Simulation summary

According to ωB97M-V/C-PCM//B3LYP-D4, the breaking of the Si-Ge bond in a cluster model of SiGe, Si(GeH₃)(OH)F-GeH₃, on reaction with F⁻ in the aqueous phase (with 3 extra explicit water molecules and 1 M etchant, via an associative route) (remark: this method missed its lab check; ωB97M-V's barriers for Ge and SiGe are far above those from measured etch rates) has a Gibbs energy of activation at 25 °C taken as the largest increase from the reactants or any preceding minimum of 22.3 kJ/mol and a log10 of the Eyring rate constant per bond (s⁻¹) at 25 °C and 1 M etchant of 8.9.

At the ωB97M-V/SMD//B3LYP-D4 level, HCl attack on a Sc(OH)F(H₂O)-NHSc(OH)₂(H₂O) cluster representing ScN with Sc–N bond rupture in aqueous medium (extra explicit H2O: 3, etchant: 1 mol/L, preassociated, pathway: metal binds incoming ligand first) (remark: this method missed its lab check; the metal has fewer neighbors than in many solids, so may react far more easily than its film; the metal may hold too few waters; ωB97M-V's barriers on metals are below measured ones; forms with a further bridge, which can be much lower, were left out) shows a Gibbs energy of activation at 25 °C taken as the largest increase from the reactants or any preceding minimum of 54.3 kJ/mol and a base-10 logarithm of the per-bond Eyring rate in s⁻¹ at 25 °C and a pre-associated etchant concentration of 1 mol L⁻¹ of 3.3.

According to LC-ωPBE-D3(BJ)/SMD//B3LYP-D4, the aqueous cleavage of the Al-N bond of AlF2(H2O)-NHAl(OH)2(H2O) (a cluster model of AlN) by acid hydrolysis with H3O⁺ (3 further explicit waters, etchant at 1 mol/L, hydrolysis) (remark: this method missed its lab check; the metal has fewer neighbors than in many solids, so may react far more easily than its film; the metal may hold too few waters; ωB97M-V's barriers on metals are below measured ones; forms with a further bridge, which can be much lower, were left out) has a Gibbs energy of activation at 25 °C taken as the largest increase from the reactants or any preceding minimum of 64.8 kJ/mol and a log10 of the Eyring rate constant per bond (s⁻¹) at 25 °C and 1 M etchant of 1.4.

At the LC-ωPBE-D3(BJ)/SMD//B3LYP-D4 level, Si-Si bond cleavage in SiH₂(SiH₃)-SiH₃ (a cluster model of silicon) by HF₂⁻ in aqueous solution (cluster-continuum, 1 added explicit waters, etchant at 1 M, addition–elimination via an adduct) (remark: this method missed its lab check; with so few waters the barrier may be far off) shows a Gibbs energy of activation at 25 °C taken as the largest increase from the reactants or any preceding minimum of 125.0 kJ/mol and a log10 of the Eyring rate constant per bond (s⁻¹) at 25 °C and 1 M etchant of -9.1.

At the LC-ωPBE-D3(BJ)/SMD//B3LYP-D4 level, the aqueous cleavage of the Al-As bond of Al(OH)2(H2O)-AsH2 (a cluster model of AlAs) by HBr (3 further explicit waters, etchant at 1 mol/L, its parts already together, direct path with no adduct) (remark: this method missed its lab check; the metal has fewer neighbors than in many solids, so may react far more easily than its film; the metal may hold too few waters; ωB97M-V's barriers on metals are below measured ones) shows a Gibbs energy of activation at 25 °C taken as the largest increase from the reactants or any preceding minimum of 40.1 kJ/mol and a base-10 logarithm of the per-bond Eyring rate in s⁻¹ at 25 °C and a pre-associated etchant concentration of 1 mol L⁻¹ of 5.8.

According to PBE0-D3(BJ)/SMD//B3LYP-D4, the wet-etch step in which HF in water breaks the Si-C bond of the SiC or SiCO model cluster Si(OH)₃-CH₂SiH₃ (3 further explicit waters, etchant at 1 mol/L, a second alternative to the lowest path found, direct path with no adduct) (remark: this method missed its lab check) has a Gibbs energy of activation at 25 °C taken as the largest increase from the reactants or any preceding minimum of 165.0 kJ/mol.

At the DLPNO-CCSD(T)/CBS//B3LYP-D4 plus ωB97M-V/SMD solvation level, the aqueous cleavage of the B-O bond of B(OH)2-OSi(OH)3 (a cluster model of borosilicate glass) by HF (no further explicit waters, etchant at 1 mol/L, associative path) (remark: this method missed its lab check) shows a Gibbs energy of activation at 25 °C taken as the largest increase from the reactants or any preceding minimum of 111.4 kJ/mol and a log10 of the Eyring rate constant per bond (s⁻¹) at 25 °C and 1 M etchant of -6.7.

At the LC-ωPBE-D3(BJ)/SMD//B3LYP-D4 level, the Si(SiH₃)(OH)₂-H cluster (silicon model) with its Si-H bond oxidized by H₂O₂ and F⁻ in aqueous solution (stepwise oxidation by 1 molar preassociated etchant with 3 added explicit waters) (remark: this method missed its lab check) shows a Gibbs energy of activation at 25 °C taken as the largest increase from the reactants or any preceding minimum of 124.2 kJ/mol and a base-10 logarithm of the per-bond Eyring rate in s⁻¹ at 25 °C and a pre-associated etchant concentration of 1 mol L⁻¹ of -9.0.

According to ωB97M-V/SMD//B3LYP-D4, H₂SO₄ attack on a Ga(OH)₂(H₂O)-NHGa(OH)₂(H₂O) cluster representing GaN with Ga–N bond rupture in aqueous medium (extra explicit H2O: 3, etchant: 1 mol/L, preassociated, pathway: metal binds incoming ligand first) (remark: this method missed its lab check; the metal has fewer neighbors than in many solids, so may react far more easily than its film; the metal may hold too few waters; ωB97M-V's barriers on metals are below measured ones; forms with a further bridge, which can be much lower, were left out) has a Gibbs energy of activation at 25 °C taken as the largest increase from the reactants or any preceding minimum of 80.3 kJ/mol and a base-10 logarithm of the per-bond Eyring rate in s⁻¹ at 25 °C and a pre-associated etchant concentration of 1 mol L⁻¹ of -1.3.

According to ωB97M-V/SMD//B3LYP-D4, the aqueous cleavage of the Al-O bond of Al(OH)F(H2O)-OAl(OH)2(H2O) (a cluster model of Al2O3) by water (3 further explicit waters, in pure water, hydrolysis) (remark: this method missed its lab check; the metal has fewer neighbors than in many solids, so may react far more easily than its film; the metal may hold too few waters; ωB97M-V's barriers on metals are below measured ones; forms with a further bridge, which can be much lower, were left out) has a Gibbs energy of activation at 25 °C taken as the largest increase from the reactants or any preceding minimum of 46.3 kJ/mol and a log10(k_Eyring/s⁻¹) per bond at 25 °C in pure water of 4.7.

According to ωB97M-V/C-PCM//B3LYP-D4, aqueous-phase Si–H hydrolysis by H2O in the Si(SiH₃)₃-H cluster model of Si (1 M etchant, no further explicit water, direct path not via an adduct) (remark: this method missed its lab check) has a Gibbs energy of activation at 25 °C taken as the largest increase from the reactants or any preceding minimum of 188.3 kJ/mol and a log10(k_Eyring/s⁻¹) per bond at 25 °C in pure water of -20.2.

According to ωB97M-V/C-PCM//B3LYP-D4, the aqueous cleavage of the Si-Si bond of Si(OH)3-SiH2F (a cluster model of silicon) by OH⁻ (3 further explicit waters, etchant at 1 mol/L, associative path) (remark: this method missed its lab check) has a Gibbs energy of activation at 25 °C taken as the largest increase from the reactants or any preceding minimum of 46.9 kJ/mol and a log10 of the Eyring rate constant per bond (s⁻¹) at 25 °C and 1 M etchant of 4.6.

According to LC-ωPBE-D3(BJ)/SMD//B3LYP-D4, Si(OH)₃-Si(OH)₃ as a silicon cluster model, Si-Si bond oxidized by HO₂⁻(aq) (3 additional explicit water molecules, 1 M etchant, stepwise oxidation) (remark: this method missed its lab check) has a Gibbs energy of activation at 25 °C taken as the largest increase from the reactants or any preceding minimum of 43.7 kJ/mol and a log10 of the Eyring rate constant per bond (s⁻¹) at 25 °C and 1 M etchant of 5.1.

According to PBE0-D3(BJ)/SMD//B3LYP-D4, H₃PO₄ attack on an AlCl₂(H₂O)-SbH₂ cluster representing AlSb with Al–Sb bond rupture in aqueous medium (plus 3 explicit H2O, etchant conc. 1 M, route beginning with attachment of the incoming group to the metal) (remark: this method missed its lab check; the metal has fewer neighbors than in many solids, so may react far more easily than its film; the metal may hold too few waters; ωB97M-V's barriers on metals are below measured ones) has a Gibbs energy of activation at 25 °C taken as the largest increase from the reactants or any preceding minimum of 46.1 kJ/mol and a log10 of the Eyring rate constant per bond (s⁻¹) at 25 °C and 1 M etchant of 4.7.

According to LC-ωPBE-D3(BJ)/SMD//B3LYP-D4, the aqueous oxidation of the Si-Ge bond of Si(OH)3-GeH3 (a cluster model of SiGe) by H2O2 with HF (3 further explicit waters, etchant at 1 mol/L, its parts already together, an alternative to the lowest path found, multistep oxidation) (remark: this method missed its lab check; ωB97M-V's barriers for Ge and SiGe are far above those from measured etch rates) has a Gibbs energy of activation at 25 °C taken as the largest increase from the reactants or any preceding minimum of 134.1 kJ/mol.

According to ωB97M-V/SMD//B3LYP-D4, the aqueous cleavage of the Si-O bond of Si(OH)3-OAl(OH)3⁻ (a cluster model of a silicate of Al) by F⁻ (3 further explicit waters, etchant at 1 mol/L, an alternative to the lowest path found, associative path) (remark: this method missed its lab check; continuum solvation is poor at so high a charge; the metal has fewer neighbors than in many solids, so may react far more easily than its film; the metal may hold too few waters; forms with a further bridge, which can be much lower, were left out) has a Gibbs energy of activation at 25 °C taken as the largest increase from the reactants or any preceding minimum of 99.9 kJ/mol.